Pt2AgB [P21/m], lead-for-silver substitution (PbAg), 1 out of 8
functional: BLYP
density of states within about 0.4 eV of the Fermi level: 0.291 states/eV per atom

Sc6CrTe2 [P-62m], selenium-for-tellurium substitution (SeTe), 1 out of 6
functional: DFT-LDA
density of states within about 0.4 eV of the Fermi level: 0.835 states/eV per atom

SnGe8C [Cm], neutral Ge interstitial, 30-atom cell
functional: r2SCAN meta-GGA
density of states within about 0.4 eV of the Fermi level: 0.179 states/eV per atom

MgTaRh2 [P4/mmm], hafnium-for-tantalum substitution (HfTa), 1 out of 8
functional: r2SCAN meta-GGA
density of states within about 0.4 eV of the Fermi level: 0.679 states/eV per atom

Ru2PtGa3 [P4/mmm], neutral gallium vacancy (VGa) (next to 6 Ga, 4 Pt and 4 Ru), 24 atoms/cell
functional: DFT (PBEsol)
density of states within about 0.4 eV of the Fermi level: 0.665 states/eV per atom

Mn5Si [P-62m]
functional: DFT (PBEsol)
density of states within about 0.4 eV of the Fermi level: 1.104 states/eV per atom

Sr3Zn2Al7 [C2/m], neutral strontium vacancy (VSr) (16-fold site), 36 atoms/cell
functional: HISS
density of states within about 0.4 eV of the Fermi level: 0.302 states/eV per atom

ZrTa2 [Fd-3m], neutral hydrogen interstitial (H(i)), 24 atoms/cell
functional: HSE06 hybrid DFT
density of states within about 0.4 eV of the Fermi level: 1.481 states/eV per atom

PtCu3 [Pm-3m], Na substituting for Pt, 25% Na
functional: DFT (PBEsol)
density of states within about 0.4 eV of the Fermi level: 0.353 states/eV per atom

D022 TaPd3 [I4/mmm], platinum-for-palladium substitution (PtPd) (site 2 of 2), 1 out of 27
functional: HLE17
density of states within about 0.4 eV of the Fermi level: 0.511 states/eV per atom

WRu3Ge4 [R3], neutral ruthenium on the tungsten site (RuW), 32 atoms/cell
functional: r2SCAN+SOC
density of states within about 0.4 eV of the Fermi level: 0.568 states/eV per atom

Zr3TiMoC5 [Cm], neutral oxygen interstitial (O(i)), 30 atoms/cell
functional: r2SCAN meta-GGA
remark: doubtful: the cells may differ in a second way, such as a distortion that only some of them made, so their differences needn't come from the stated change
density of states within about 0.4 eV of the Fermi level: 0.174 states/eV per atom